reaction MoCp2Cl2* → MoCpCl2* + (Cp)* on Mo(110) precovered with 1.7 (Cp) per nm², A = 1.75 nm²; harmonic transition-state theory on optB88-vdW//rev-vdW-DF2 (remark: the same calculation in rev-vdW-DF2 missed its lab check on clean surfaces' barriers; an adsorbed state may be short-lived; the path may rise further; only an estimate, as no saddle converged; may be too fast, as any rise to the separated fragments isn't counted); log10 of the rate constant of the forward reaction in s⁻¹ at 200 °C: 6.4; log10 of the rate constant of the forward reaction in s⁻¹ at 300 °C: 7.4; log10 of the rate constant of the forward reaction in s⁻¹ at 400 °C: 8.1
surface reaction CF₃C(O)O_ads → CF₂C(O)O_ads + F_ads on single-crystal Ir(100); harmonic transition-state theory on rev-vdW-DF2 (remark: this method missed its lab check on barriers); log10 of the rate constant of the forward reaction in s⁻¹ at 200 °C: -0.4; log10 of the rate constant of the forward reaction in s⁻¹ at 300 °C: 2.0; log10 of the rate constant of the forward reaction in s⁻¹ at 400 °C: 3.6; log10 of the reverse rate constant in s⁻¹ at 300 °C, per site at unit coverages: 2.0